Computed values

1. monoclinic ordered Ge0.5Si0.5O2 in P21: SevenNet-0 (machine-learned potential) formation energy -2.2 eV per atom
2. tetragonal ordered W0.5Mo0.5S3 in P4/mmm: DFT (r2SCAN) formation energy 0.0 eV per atom
3. cubic Ta in Im-3m: DFT (PBE) density of states within about 0.2 eV of the Fermi level 1.265 states/eV per atom, mean Fermi velocity 6.303 10⁵ m/s
4. tetragonal Zr4Hf3C2N5 in I4mm, -0.8% biaxial strain in the (001) plane: PET-MAD-S 1.6 (machine-learned potential) volume 12 Å³ per atom
5. hexagonal TiWSe2Te2 in P-6m2: DFT (LDA) density of states within about 0.2 eV of the Fermi level 0.395 states/eV per atom
6. monoclinic K2P4S7 in C2/c: DFT (r2SCAN) electron effective mass 0.93 electron masses
7. Pt3NiGeSi3 in Pm: MACE-MPA-0 (machine-learned potential) bulk modulus 171 GPa
8. orthorhombic Ni2Co2RhC2 in Pbam: DFT (PBE) lattice constant a 6.849 Å, lattice constant b 7.104 Å, lattice constant c 2.956 Å
9. orthorhombic HfSrO3 in Cmcm: PET-MAD-S 1.6+D3(BJ) (machine-learned potential) energy relative to the Pnma structure 5.91 meV/atom
10. orthorhombic NbZr3O8 in Pmmm: SevenNet-l3i5 (machine-learned potential) (remark: without LO-TO splitting) highest zone-center phonon 619 cm⁻¹
11. InAl3O6 in Pm: DFT (r2SCAN) hole mass (harmonic mean over directions) 2.858 m_e
12. NiSbS3, freestanding sheet: HSEsol (remark: doubtful: a missing or small moment may come from starting with too little spin, or none) calculated smallest direct gap 1.144 eV